At the HSE level, the neutral point defect O_i in Ir2Fe in P2_1/m, monoclinic (in the iridium-rich limit, using a cell of 24 atoms) (remark: doubtful: it includes the strain energy of another functional's geometry) shows a ΔE_f of 2.13 eV. At the PET-OMAD-S (machine-learned potential) level, the neutral point defect V_Ga (site 6 of 6) in Ga6PAs2Sb3 in P1, triclinic (relative to the pure elements, supercell of 24 atoms) shows a ΔE_f of 2.31 eV. At the SevenNet-0 (machine-learned potential) level, the neutral point defect F_i in Zr2Sr2Sb2OF2 in I4/mmm, tetragonal (relative to the pure elements, supercell of 36 atoms) shows a ΔE_f of -3.70 eV. According to HSE, the neutral point defect V_S (next to 2 Sn and 1 Ti) in Sn2TiWS8 in C2/m, monoclinic (relative to the pure elements, supercell of 24 atoms) (remark: doubtful: it includes the strain energy of another functional's geometry) has a ΔE_f of 0.42 eV. According to GGA-PBEsol, the neutral point defect S_i in Y6As5S in C2/m, monoclinic (relative to the pure elements, supercell of 36 atoms) has a ΔE_f of 1.75 eV. According to rev-vdW-DF2, a neutral Li interstitial in PbCdZn6Se8 in P-42m (32-atom cell, from the pure elements) (remark: doubtful: it includes the strain energy of another functional's geometry) has a ΔE_f of -0.03 eV. At the HSE level, the neutral point defect V_Mg in PtMg2BaSi in I4mm, tetragonal (relative to the pure elements, supercell of 25 atoms) (remark: doubtful: it includes the strain energy of another functional's geometry) shows a ΔE_f of 2.04 eV. At the r2SCAN+D3(BJ) level, a neutral Pt interstitial in HfTiPtS6 in P3m1 (36-atom cell, from the pure elements) shows a ΔE_f of 0.58 eV.